Calculations on an O atom (of a hydroxyl; neighbours In at 2.19 Å (which has 6 O), In at 2.20 Å (5 O), In at 2.29 Å (5 O); H at 0.997 Å; 1.0 Å from the defect) at interstitial H (charge +1; as a hydroxyl; nearest metals In at 2.5 Å, In at 2.7 Å, In at 2.7 Å, Zn at 2.7 Å and Ga at 2.7 Å) in amorphous phase of InGaZnO4 (3 K/ps quench) with r²SCAN with a full core hole (remark: such values missed their lab check; a learned potential made the glass) yield a chemical shift of the O K absorption edge onset vs. the same atom with the defect absent of 2.13 eV and a defect-induced shift of the same atom's O K-edge absorption centroid of 0.89 eV.